Within rev-vdW-DF2, a 2D sheet of AgC$_{12}$ is found to have a density of states within about 0.2 eV of the Fermi level of 0.075 states/eV per atom.